First-principles data

FePd5 (Cmmm)
functional: PBEsol
remark: without LO-TO splitting
highest zone-center phonon: 227 cm⁻¹

wurtzite-derived BeSiN2, Na_Si defect, 1-in-8 replacement
functional: HSE06
calculated widest gap near the Fermi level: 4.097 eV
calculated gap between filled and empty levels: 0.627 eV
net spin moment of the cell: 3 μB
largest spin moment on one atom: 0.550 μB